{"compound": "CC(O)CO* → CC(C)O* + O* on Mo(111)", "method": "optB88-vdW//rev-vdW-DF2", "remark": "not checked against measurements", "ΔE_rxn (species adsorbed separately) [eV]": -0.85}
{"compound": "β-Si3N4(0001) with 6.0 OH and 6.0 NH per nm²", "system": "reaction RuCpEt(CO)2 → Ru(C5H5)Et(CO)* + CO (RuCpEt(CO)2 = dicarbonyl(cyclopentadienyl)(ethyl)ruthenium), 1.50 nm² cell", "method": "r2SCAN+rVV10", "remark": "not checked against measurements; the slab has a lower form", "ΔE_r for forming the adsorbed products from the non-interacting reactants [eV]": 1.09, "net reaction energy with reactants and products at infinite separation [eV]": 1.18, "energy of desorption of the volatile product [eV]": 0.09}
{"compound": "Al(CH3)2Cl* dissociation into Al(CH3)Cl* and CH3* on Cu(111)", "method": "optB88-vdW//rev-vdW-DF2", "remark": "this method puts whole depositions too far uphill", "ΔE_rxn (species adsorbed separately) [eV]": 0.39}
{"compound": "hydrogenated amorphous silicon carbonitride (SiCN:H) with 21% H (modelled as Si46N32C26H28)", "system": "reaction Si-C + HF → Si-F + H-C of one molecule with one Si-C bond, lowest found in a search over such bonds", "method": "r2SCAN+rVV10", "remark": "this method missed its lab check on reaction energies; the glass is a bond-switching model; this glass's gap and easiest reactions may be those of defects", "reaction energy ΔE referenced to the isolated molecule and the bare glass, negative if favorable [eV]": -2.38}